compound, symmetry, system, theory, remark, result
diffusion of the Al vacancy along the (211) twin boundary in θ-CuAl2, -, -, RPBE, not checked against measurements, energy of the defect at the boundary minus that of the same defect in bulk CuAl2 -0.59 eV
gas-phase electron-impact dissociative ionization e + HfF(NH3) → HfF⁺ + NH3 + 2e, -, -, r²SCAN-D4//ωB97X-D3(BJ), not checked against measurements, thermochemical threshold Eth(0 K) 8.01 eV
gaseous BCl, -, name: boron monochloride, B2GP-PLYP-D3(BJ)//ωB97X-D3(BJ), -, IE_v 9.96 eV; adiabatic ionization potential 9.74 eV
m-hafnium oxide, -, "C at an interstitial site, net magnetization 1 μB (q = +1), 0 μB (q = 0)", r²SCAN, this method missed its lab check, (+1/0) charge transition level above the VBM 2.88 eV; (+1/0) charge transition level below the CBM 1.70 eV
hydrogen-terminated silicon (111) with one Si-H bond per top-layer atom, -, "etch step (*Si)SiHF2 + H2O(g) → *SiH + SiHF2(OH)(g) (H2O breaking the last Si-Si back bond), simulation cell of 1.15 nm²", r²SCAN+rVV10, -, Si-O distance at the transition state (a bond that the reaction forms) 1.77 Å; Si-H distance at the transition state (a bond that the reaction forms) 2.03 Å; oxygen–hydrogen separation in the transition state for the bond that breaks 1.08 Å; scissile Si–Si bond length in the transition-state geometry 2.94 Å; lower bound on the imaginary frequency of the transition state 532 cm-1
non-crystalline InGaZnO4, -, "Ga atom (neighbours O at 1.92, 1.95, 1.98, 2.07, 2.09 and 2.22 Å; nearest metal Zn at 2.97 Å), undefected host, quenched structure no. 6", r²SCAN ΔSCF, not checked against measurements; a learned potential made the glass, Ga 2p core-level binding energy shift relative to the Ga average in the defect-free film 0.11 eV
reaction CH3OH* + F* → CH3O* + HF* on Mo(110) precovered with 10.7 F per nm², -, in-plane cell area 1.12 nm², rev-vdW-DF2, this method missed its lab check on clean surfaces' barriers; an adsorbed state may be short-lived; the layer has a lower arrangement that the search missed, "reverse barrier height, Eb,rev, from products at infinite separation on the surface 0.40 eV"
PtAl, P213, "freestanding [111]-oriented nanowire, 0.59 nm in diameter,, modeled as a periodic Al8Pt8 cell of 16 atoms", RPBE on rescaled r²SCAN geometries, partly reconstructed from the ideal cut, DOS at EF 0.679 states/(eV atom)
alpha-gallium nitride, -, "As incorporated on the N sublattice, defect charge +1, spin magnetic moment 1 μB", r²SCAN, "rough, as its electronic state depends on the k-points; sensitive to a small gap between the defect's levels", bond-stretching force constant k between As and its nearest Ga neighbor 10.9 eV/Å²; As–Ga stretching force constant for the 2nd nearest Ga atom 11.6 eV/Å²; As–Ga bond-stretching force constant k (3rd closest Ga atom) 9.8 eV/Å²; As–Ga stretching force constant for the 4th nearest Ga atom 7.5 eV/Å²
β-ZrF4(100) surface, -, "reaction Zr* + 4 F* + 2 HCl(g) → Zr vacancy + ZrF2Cl2(g) + 2 HF(g) at a top Zr atom (originally bonded to 6 F), surface area of 1.54 nm² per cell", RPBE//r²SCAN+rVV10, r2SCAN+rVV10 missed its lab check on which materials etch, overall energy of reaction per atom etched 1.13 eV
TS for the gas-phase reaction of WCl5 with SiH(NH2)3 to give WHCl4 and SiCl(NH2)3, -, doublet path; second reactant: a molecular model of a hydride on nitride; surface modeled: silicon nitride, ωB97X-D3(BJ), "another of the model's groups binds in the highest saddle, which may lie too low", integrated spin density on the atoms of reactant 1 0.98
rearranged form of amorphous SiO2 with F, -, "one impact of a neutral 50 eV Ar atom, incident along the normal, aimed at a point 0.1 Å from the middle of the widest gap between the top atoms, on a line that passes 1.84 Å from F 0.5 Å below the top and 1.56 Å from O 1.2 Å below the top, slab at 0 K, depths below the host's highest atom, negative above it", r²SCAN molecular dynamics, "one trajectory, not a mean; a learned potential made the glass", rise in potential energy 27.2 fs into the simulation 4.20 eV; rise in potential energy 31.9 fs into the simulation 7.93 eV; rise in potential energy 41.7 fs into the simulation 20.74 eV; rise in potential energy 43.1 fs into the simulation 21.02 eV; rise in potential energy 72.7 fs into the simulation 27.33 eV; rise in potential energy 138.9 fs into the simulation 27.50 eV